Calculated properties

- amorphous In-Zn mixed oxide with a molar In-to-Zn ratio of 1:2, hydroxyl's H at interstitial H (charge +1): LAK on r²SCAN geometries (remark: such values missed their lab check, which had only other elements; a learned potential made the glass; some sites aren't minima in HSE06; some sites include a lasting rearrangement of the glass) unsigned quadrupolar coupling C_Q of the ²H nucleus, average of the 9 sites where its oxygen atom has bonds to 1 In and 2 Zn 0.256 MHz, mean absolute value of C_Q(H-2) over the 6 sites where its O neighbour is bonded to 3 Zn 0.180 MHz
- amorphous In2O3, O atom (bonded to 3 In; 3.32 Å from the defect) at interstitial H (charge -1; as H on metal; nearest metals In at 1.7 Å, In at 2.2 Å, In at 2.6 Å, In at 2.8 Å and In at 2.9 Å): LAK on r²SCAN geometries (remark: such values missed their lab check; a learned potential made the glass; usually not the lowest form at this charge) C_Q(¹⁷O) 3.97 MHz
- bare MgO (100) substrate, C atom (bonded to 2 H, C and Al; one of 3 alike) of intact adsorbed AlEt3, θ = 0.71 nm⁻²: r²SCAN ΔSCF on r²SCAN+rVV10 geometries (remark: not checked against measurements) binding-energy shift ΔE_B of the C 1s level relative to C with 2 H, C and Al as neighbors in gaseous Et3Al -1.67 eV, ΔE_IS(C 1s) relative to C bonded to 2 H, C and Al in gaseous AlEt3 -0.69 eV, final-state (screening) contribution to the C 1s core-level shift relative to C bonded to 2 H, C and Al in gaseous AlEt3 -0.98 eV
- α-cristobalite SiO2(101) with 4.9 single silanols per nm², reaction O-AlMeCl* + NH2 → O-AlCl(CH2)* + NH3 (hydrogen abstraction by a radical; following O-H* + AlMe2Cl → O-AlMeCl* + CH4; the grafted Al is bonded to one O and one OH of the surface), 1.63 nm² cell: rev-vdW-DF2//r²SCAN+rVV10 (remark: not checked against measurements; a lower path may exist; depends by tenths of an eV on whether the radical is hydrogen-bonded; depends on whether the radical takes a hydrogen bond) activation energy from the adsorbed state 0.13 eV, ΔE_TS (vs. separated reactants) 0.03 eV, reverse activation energy relative to the adsorbed products 0.49 eV
- tetragonal SrTiO3 (space group I4/mcm), Mn on Ti's site, net spin 4 μB at charge -1 and 5 μB at charge -2: HISS (remark: depends on the cell's size; may include a distortion of the host itself; this method missed its lab check) charge-state transition level (2−/−) referenced to the VBM 3.03 eV, charge-state transition level (2−/−) under the CBM 1.02 eV
- Ge(111), with one H on each top Ge atom, ordered monolayer of the alkene C6H12 (Ge-H* + R-CH=CH2 → Ge-CH2CH2R*, R = butyl): BEEF-vdW on rev-vdW-DF2 geometries (remark: not checked against measurements; a small difference, which magnifies errors) grafting energy per additional molecule between grafting densities of 3.61 and 4.81 nm⁻² (negative = favourable) -1.2 eV
- aqueous-phase hydrolytic cleavage of the Si–H bond of Si(OH)3-H with H3O⁺ as the acid, 3 extra explicit H2O, [etchant] = 1 M, associative pathway: ωB97M-V/C-PCM//B3LYP-D4 (remark: this method missed its lab check; probably too high, as the hydronium must stay beside the bond) Gibbs free energy of activation ΔG‡ at 25 °C for the greatest climb from the reactants or any previously reached minimum 123.6 kJ/mol, log10 k (Eyring, per bond, k in s⁻¹, 25 °C, 1 M etchant) -8.9
- Cu solute at a symmetric Σ11 (113)/[1-10] tilt boundary in BCC Mo, taking the place of molybdenum atoms, 1.01 solute atoms per square nanometre: r2SCAN minimum Cu-Mo internuclear distance 2.49 Å, Bader charge on the copper solute -0.65 e, grain boundary expansion relative to the clean boundary, measured along the boundary normal -0.05 Å
- Co solute at the Σ7(0001) twist GB in hcp Ru, taking the place of ruthenium atoms, 0.75 solute atoms per square nanometre: r2SCAN Bader charge on the cobalt solute 0.22 e
- adsorbate-free Cu(111), C atom (bonded to 3 H and N; one of 4 alike) of intact adsorbed SiMe2(NMe2)2, θ = 1.14 nm⁻²: r²SCAN ΔSCF on r²SCAN+rVV10 geometries (remark: not checked against measurements; the hole is probably overscreened in this small cell) E_B(C 1s) + Φ(adsorbate-free surface) − E_B(C 1s, C bonded to 3 H and N in SiMe2(NMe2)2 gas) -0.28 eV
- adsorbate-free Ir(111), band of the bend of CH bonded to two C and Ir (the 5th highest in wavenumber of 5 such; 3 modes per cell) at the reacting site before the step C5H5* + H* → CpH (earlier: CpH dissociates at a bond to H), supercell cross-section 1.0 nm²: PBEsol (remark: not checked against measurements) out-of-plane IR intensity per cell 21 km/mol
- isolated Sb adatom at a close-packed step edge of W(110): transition-state theory on PBEsol with r²SCAN+rVV10's prefactor (remark: the same calculation in r2SCAN+rVV10 missed its lab check on barriers) Γ_edge per path for hops along the step foot at 25 °C 4700 s⁻¹, Γ_edge per path for hops along the step foot at 100 °C 250000 s⁻¹, Γ_edge per path for hops along the step foot at 250 °C 2.3e+07 s⁻¹, Γ_edge per path for hops along the step foot at 400 °C 2.9e+08 s⁻¹